DFT results

formula, case, method, remark, "O 1s binding energy shift in the initial-state approximation, relative to the O mean in the pristine film [eV]", initial-state ΔBE(O 1s) vs. the same atom without the defect [eV]
amorphous InGaZnO4 generated with a cooling rate of 3 K/ps, "O atom (bonded to 1 In, 1 Ga and 1 Zn; 3.38 Å from the defect) at an O vacancy holding two H (charge 0; as two H on metals; the missing O was bonded to 2 In and 1 Ga; nearest metals Ga at 1.9 Å, In at 2.0 Å, In at 2.5 Å, Zn at 3.1 Å and Ga at 3.4 Å)", r²SCAN, not checked against measurements; a learned potential made the glass; with the core hole its sign may differ, -0.29, -0.06